According to MS0, a (100)-oriented CrIr$_{2}$Rh surface (No. 119) (7.5-Å-thick slab) has an electron work function of 5.0 eV.

At the HISS level, the (110) surface of TiTa4Mo5 (P4/mmm) (6.8 Å film) shows an electron work function of 4.9 eV.

According to DFT-PBEsol, a (11-20)-oriented TaAlN$_{2}$ surface (No. 156) (4.7-Å-thick slab) has an electron work function of 3.4 eV.

According to BEEF-vdW, a slab cut parallel to the (100) plane of Ba$_{3}$Al$_{2}$GeSi (thickness ≈ 11 Å, indices referred to the ordered cell, Mg substituted for the outermost Al) has an electron work function of 3.2 eV.

According to DFT-PBEsol, a (110)-oriented SrRhZn surface (No. 62) (7.7-Å-thick slab) has an electron work function of 3.0 eV.

According to DFT-r2SCAN, a slab cut parallel to the (0001) plane of Ca$_{3}$Mg$_{4}$Y$_{2}$ (roughly 10 angstroms thick, using the ordered phase's crystallographic axes) has an electron work function of 2.6 eV.

According to DFT-PBEsol, the (10-11) surface of Na2ThAs2 (P-3m1) (10.3 Å film) has an electron work function of 4.4 eV.

According to r2SCAN+SOC, a (110)-oriented BaY$_{4}$In$_{5}$ surface (No. 123) (8.0-Å-thick slab) has an electron work function of 3.5 eV.

At the DFT (LDA) level, a (10-10)-oriented TiPd$_{7}$Cu$_{4}$ surface (No. 164) (3.7-Å-thick slab) shows an electron work function of 5.0 eV.

At the r2SCAN+SOC level, a (311)-oriented Pd$_{2}$Si surface (No. 225) (11.9-Å-thick slab) shows an electron work function of 4.5 eV. Experimentally, Pd2Si (P-62m) has a work function of 5.1 eV.

According to DFT-r2SCAN, a (111)-oriented Ti$_{2}$Rh$_{6}$B surface (No. 225) (4.5-Å-thick slab) has an electron work function of 5.0 eV.

According to DFT-PBEsol, a (11-20)-oriented Ti$_{4}$InSnC$_{2}$ surface (No. 187) (7.8-Å-thick slab) has an electron work function of 3.6 eV.